At the r2SCAN+rVV10 shifted to the HSE06 gap level, C7H7MnN7O (space group Cc) shows a refractive index along the b axis at 589 nm of 1.88, a refractive index at 589 nm at 12° to the c axis of 1.89 and a refractive index for 589 nm light polarised at an angle of 14° to the a-axis of 2.05.
According to r2SCAN+rVV10 shifted to the HSE06 gap, BaTeSe3 (space group P21/m) has a refractive index at 589 nm at 3° to the c axis of 2.85, a n(589 nm) nearly ⊥ bc of 3.29 and a refractive index along the b axis at 589 nm of 4.11.
According to r2SCAN+U shifted to the HSE06 gap, denningite-type CuMnTe4O10 has a refractive index perpendicular to the c axis at 589 nm of 1.95 and an index of refraction along c at a wavelength of 589 nm of 2.11.
According to r2SCAN shifted to the HSE06 gap, FrBrF2 (space group R-3m) has a refractive index perpendicular to the c axis at 589 nm of 1.45 and an index of refraction along c at a wavelength of 589 nm of 1.73.
At the r2SCAN+rVV10 shifted to the HSE06 gap level, KLiNp2Br8 (space group P-1) shows a refractive index for 589 nm light polarised at an angle of 35° to the a-axis of 1.79, a 589 nm refractive index along an indicatrix axis inclined at 43° to b of 1.86 and a refractive index at 589 nm at 21° to the c axis of 1.92.
According to r2SCAN shifted to the HSE06 gap, SrBeHf2N4 (space group Cmcm) has a refractive index n along [100] at λ = 589 nm of 3.00, a refractive index along the b axis at 589 nm of 2.77 and an index of refraction along c at a wavelength of 589 nm of 2.73.
At the r2SCAN shifted to the HSE06 gap level, LuVO4 (space group P4/nbm) shows a refractive index perpendicular to the c axis at 589 nm of 2.28 and an index of refraction along c at a wavelength of 589 nm of 2.47.
At the r2SCAN+rVV10 shifted to the HSE06 gap level, C6H6Cl2CuN4 (space group P21) shows a refractive index for 589 nm light polarised at an angle of 13° to the a-axis of 1.73, a refractive index at 589 nm at 16° to the c axis of 1.93 and a refractive index along the b axis at 589 nm of 2.01.
At the r2SCAN shifted to the HSE06 gap + SOC level, Na3H2At (space group I4/mmm) shows a refractive index perpendicular to the c axis at 589 nm of 1.96 and an index of refraction along c at a wavelength of 589 nm of 1.97.
At the r2SCAN+rVV10 shifted to the HSE06 gap level, Tl9GdTe6 (space group I4/m) shows a refractive index perpendicular to the c axis at 589 nm of 5.14 and an index of refraction along c at a wavelength of 589 nm of 5.42.
According to r2SCAN shifted to the HSE06 gap, PbTeO4 (space group C2/c) has a refractive index at 589 nm at 34° to the c axis of 2.24, a refractive index along the b axis at 589 nm of 2.28 and a refractive index for 589 nm light polarised at an angle of 19° to the a-axis of 2.31.
According to r2SCAN shifted to the HSE06 gap, Nd3IrO7 (space group Pm) has a refractive index along the b axis at 589 nm of 2.49, a refractive index at 589 nm at 5° to the c axis of 2.40 and a n(589 nm) nearly ⊥ bc of 2.61.
At the r2SCAN+rVV10 shifted to the HSE06 gap level, K3NaNp2Te6 (space group C2/m) shows a principal refractive index at 589 nm (axis nearly normal to the ab plane) of 2.64, a refractive index for 589 nm light polarised at an angle of 44° to the a-axis of 3.24 and a 589 nm refractive index along an indicatrix axis inclined at 44° to b of 3.30.
According to r2SCAN shifted to the HSE06 gap + SOC, BaBi6O4(AsO4)4 (space group P-1) has a 589 nm refractive index along an indicatrix axis inclined at 23° to b of 2.14, a refractive index at 589 nm at 56° to the c axis of 2.17 and a refractive index for 589 nm light polarised at an angle of 42° to the a-axis of 2.20.
According to r2SCAN+rVV10 shifted to the HSE06 gap, Na3Pm2AcSe6 (space group C2/m) has a refractive index at 589 nm normal to the ab plane of 2.40, a refractive index along the b axis at 589 nm of 2.56 and a refractive index n along [100] at λ = 589 nm of 2.56.
At the r2SCAN shifted to the HSE06 gap level, Li2AgF6 (space group P42/mnm) shows a refractive index perpendicular to the c axis at 589 nm of 2.63 and an index of refraction along c at a wavelength of 589 nm of 2.11.
According to r2SCAN shifted to the HSE06 gap, BaPm2PdO5 (space group P4/mbm) has a refractive index perpendicular to the c axis at 589 nm of 2.19 and an index of refraction along c at a wavelength of 589 nm of 2.26.
At the r2SCAN shifted to the HSE06 gap + SOC level, TlCaLaCl6 (space group P-31c) shows a refractive index perpendicular to the c axis at 589 nm of 1.76 and an index of refraction along c at a wavelength of 589 nm of 1.73.
At the r2SCAN+rVV10 shifted to the HSE06 gap level, Sr2InGaTe5 (space group Cmc21) shows a refractive index n along [100] at λ = 589 nm of 3.54, a refractive index along the b axis at 589 nm of 3.24 and an index of refraction along c at a wavelength of 589 nm of 3.24.
According to r2SCAN shifted to the HSE06 gap, SrZnOSe (space group Cmc21) has a refractive index n along [100] at λ = 589 nm of 2.32, a refractive index along the b axis at 589 nm of 2.16 and an index of refraction along c at a wavelength of 589 nm of 2.14.
According to r2SCAN shifted to the HSE06 gap + SOC, Lu2PoS2 (space group Immm) has a refractive index n along [100] at λ = 589 nm of 3.71, a refractive index along the b axis at 589 nm of 2.71 and an index of refraction along c at a wavelength of 589 nm of 3.35.
At the r2SCAN+U shifted to the HSE06 gap level, Cr(Se2O5)(HSeO3) (space group P21/c) shows a refractive index along the b axis at 589 nm of 1.86, a refractive index at 589 nm at 5° to the c axis of 1.88 and a n(589 nm) nearly ⊥ bc of 1.95.
At the r2SCAN+rVV10 shifted to the HSE06 gap level, NpCl3F (space group C2/m) shows a refractive index for 589 nm light polarised at an angle of 12° to the a-axis of 1.92, a refractive index at 589 nm at 26° to the c axis of 1.95 and a refractive index along the b axis at 589 nm of 2.01.
At the r2SCAN+rVV10 shifted to the HSE06 gap level, NaIn2I3 (space group Immm) shows a refractive index n along [100] at λ = 589 nm of 2.57, a refractive index along the b axis at 589 nm of 2.87 and an index of refraction along c at a wavelength of 589 nm of 2.67.